compound & symmetry & case & functional & remark & result \\
\hline
AlB2-type hafnium diboride & P6/mmm, No. 191 & F on the B site (FB), 1 in 16 & WC & - & density of states within about 0.4 eV of the Fermi level 0.184 states/eV per atom \\
Fe₂Pt₃ & Fdd2, No. 43 & (010) surface, 12.9 Å film & SevenNet-l3i5 (machine-learned potential) & doubtful: the cells may differ in a second way, such as a distortion that only some of them made, so their differences needn't come from the stated change & surface energy 1.99 J/m² \\
Hf₂TiVO₈ & Imm2, No. 44 & - & DFT-r2SCAN & - & density 7.163 g/cm³; mean distance to the nearest neighbour 1.959 Å; lattice constant a 6.606 Å; lattice constant b 6.641 Å; lattice constant c 6.169 Å; mean distance from V to its 6 nearest neighbours 1.960 Å \\
silicon(IV) oxide (SiO₂) & C2/m, No. 12 & Ga on the Si site (GaSi) (site 2 of 3), 1 in 12 & DFT-r2SCAN & - & net spin moment of the cell 1 μB; largest spin moment on one atom 0.195 μB \\
V₄Cr₂Mn₃ & P3̄m1, No. 164 & (101̄1) surface, 12.6 Å film & WC & - & density of states within about 0.2 eV of the Fermi level 0.860 states/eV per atom \\
thallium monochloride (TlCl) & Fm3̄m, No. 225 & (001) surface, 15.8 Å film & DFT (LDA) & doubtful: it includes the strain energy of another functional's geometry & surface energy 0.15 J/m² \\
Ti₂GaC MAX phase & - & Ru on the Ti site (RuTi), 1 in 16 & DFT-PBEsol & - & substitution energy 1.45 eV \\
In₃Ga₂Al₃As₈ & Cm, No. 8 & Cd on the Ga site (CdGa) (site 1 of 2), 1 in 6 & DFT-r2SCAN & - & calculated widest gap near the Fermi level 0.663 eV; calculated gap between filled and empty levels 0.000 eV \\
Si₅C₇ & Pmm2, No. 25 & neutral Si-on-C antisite (SiC) (site 6 of 7), 48-atom cell, Si-rich & DFT-HSE06 & doubtful: it includes the strain energy of another functional's geometry & formation energy 1.54 eV \\
MgH6Cu3O6Cl2 & P-3m1 & - & PBE0-1/3 & doubtful & calculated widest gap near the Fermi level 6.102 eV \\
HfPdCuIn & F-43m & Mn substituting for Pd, 1 in 8 & HISS & - & density of states within about 0.4 eV of the Fermi level 0.260 states/eV per atom; spin polarisation near the Fermi level -12.47 %; net spin moment of the cell 4.665 μB; largest spin moment on one atom 4.373 μB \\
MgZrTa2O8 & P2 & neutral Mg-on-Ta antisite (site 2 of 2), 24-atom cell & DFT-HSE06 & - & calculated widest gap near the Fermi level 3.245 eV; calculated gap between filled and empty levels 1.747 eV; net spin moment of the cell 1.001 μB; largest spin moment on one atom 0.716 μB \\
thortveitite-type YPS & - & Rh on the Si site (RhSi), 1 in 6 & DFT (LDA) & - & net spin moment of the cell 1 μB; largest spin moment on one atom 0.403 μB \\
HfCuSn & I4/mmm, No. 139 & Bi on the Sn site (BiSn), 1 in 10 & OFR2 & doubtful: it includes the strain energy of another functional's geometry & substitution energy 0.72 eV \\
SrCa₅SeTe₅ & Cm, No. 8 & - & DFT-HSE06 & - & energy of mixing from Sr6SeTe5 and Ca6SeTe5 in the C2/m structure 4.832 meV/atom \\
Hf₂Ni₂Sn & P4₂/mnm, No. 136 & - & DFT-r2SCAN & - & formation energy -0.58 eV per atom \\
Pd7CuP2 & I4/mmm & - & PET-MAD-S 1.6 (machine-learned potential) & - & formation energy -0.39 eV per atom \\
Ta₇Nb & I4/mmm, No. 139 & Zr on the Ta site (ZrTa) (site 1 of 3), 3.57% Zr & DFT-PBEsol & - & density of states within about 0.4 eV of the Fermi level 1.355 states/eV per atom \\
Ba₂CoNiGa₄ & P1̄, No. 2 & - & HISS & doubtful: it includes the strain energy of another functional's geometry & energy of mixing from BaNiGa2 and BaCoGa2 in the Cmcm structure -2.483 meV/atom \\
VTe2H & R3m & sheet, 2 layers & DFT (LDA) & - & hole mass (harmonic mean over directions) 0.305 m_e \\
WMo₂STe₃Se₂ & Cm, No. 8 & - & DFT-HSE06 & doubtful: it includes the strain energy of another functional's geometry & energy of mixing from WMo2SSe5 and WMo2STe5 in the Cm structure 3.683 meV/atom \\
Fe₄NiGa₂ & C2/m, No. 12 & - & DFT-PBEsol & - & net magnetic moment 1.18 μB per atom \\
Pd₈Au & I4/mmm, No. 139 & (100) surface, 4.1 Å film & EAM (force field) & - & surface energy 1.76 J/m² \\
CoRuNi2Si2 & Pmn21 & - & MACE-MPA-0 (machine-learned potential) & - & bulk modulus 214 GPa \\
La₄GePTe₂ & P2/m, No. 10 & S on the P site (SP), 1 in 4 & r²SCAN+SOC & doubtful: it includes the strain energy of another functional's geometry & substitution energy -1.08 eV \\
Ca2MgAsSb & Cmc21 & (100) surface, 4.4 Å film & PET-OMat-S (machine-learned potential) & - & surface energy 0.64 J/m² \\
KNaMg₂Bi₂ & P4mm, No. 99 & Ge on the Bi site (GeBi) (site 1 of 2), 1 in 8 & DFT-PBEsol & doubtful & net spin moment of the cell 0.309 μB; largest spin moment on one atom 0.061 μB \\
Al3InPAsSb2 & Amm2 & - & DFT-r2SCAN & - & density 4.246 g/cm³; mean distance to the nearest neighbour 2.533 Å; lattice constant a 4.233 Å; lattice constant b 8.420 Å; lattice constant c 11.96 Å; mean distance from Al to its 4 nearest neighbours 2.563 Å \\
Rh₂ZnSn₄ & R3̄m, No. 166 & - & DFT-PBEsol & - & calculated band gap 0.00 eV \\
Ga₁₉Sn₂P₁₅Sb₆ & Cm, No. 8 & middle pair & DFT-HSE06 & - & calculated widest gap near the Fermi level 0.406 eV; calculated gap between filled and empty levels 0.406 eV \\
HfTa₅W₆ & C2/m, No. 12 & neutral Ta-on-W antisite (TaW) (14-fold site), 24-atom cell & DFT-PBEsol & - & density of states within about 0.4 eV of the Fermi level 0.898 states/eV per atom \\
Ta3Mo5 & Cmmm & neutral Mo-on-Ta antisite (site 2 of 2), 32-atom cell & DFT-r2SCAN & - & density of states within about 0.4 eV of the Fermi level 0.522 states/eV per atom \\